DFT results

Crystal & Symmetry & System & Theory & Remark & Result \\
\hline
Cl$_{6}$HgNb$_{2}$ & C2/m & - & rVV10 & without LO-TO splitting & highest zone-center phonon frequency 357 cm⁻¹ \\
F$_{4}$PTl & C2 & - & r2SCAN & doubtful & hole mass (harmonic mean over directions) 3.241 m_e \\
Cd$_{2}$MgSeTe$_{2}$ & C2 & - & PET-OMAD-S (machine-learned potential) & - & shear modulus (Hill average) 18.79 GPa; Young's modulus (Hill average) 49.61 GPa; Poisson's ratio (Hill average) 0.320; longitudinal speed of sound in a polycrystal 3.451 km/s; transverse speed of sound in a polycrystal 1.775 km/s; elastic Debye temperature 197.1 K \\
N$_{2}$OS$_{3}$ & Cc & at 2 gigapascals & HSE06+D3(BJ) & - & lowest optical phonon at the zone centre (negative if imaginary) 75.79 cm⁻¹ \\
NiPSr & P$\bar{6}$m2 & with the lattice vectors of SrPtP & rMS-RPBEl & doubtful & largest spin moment on one atom 0.000 μB \\
As$_{2}$Y$_{3}$ & R$\bar{3}$m & - & PBEsol & - & formation energy -1.19 eV per atom \\
CaRu$_{2}$Zr$_{2}$ & I4/mmm & - & PBEsol & - & computed band gap 0.00 eV \\
Hf$_{3}$SnZn$_{2}$ & P4/mmm & - & PBEsol & - & resistivity at 300 K 40.6 μΩ cm \\